{"compound": "amorphous InGaZnO4 (cooled at 3 K/ps)", "system": "Ga atom (bonded to 4 O; 2.71 Å from the defect) at an O vacancy (charge +2; the missing O was bonded to 3 Ga; nearest metals Ga at 1.7 Å, Ga at 2.1 Å, Ga at 2.7 Å, Ga at 2.7 Å and In at 3.3 Å)", "method": "LAK on r2SCAN geometries", "remark": "such values missed their lab check; a learned potential made the glass; includes a lasting rearrangement of the glass", "⁷¹Ga quadrupolar coupling constant C_Q [MHz]": 20.2}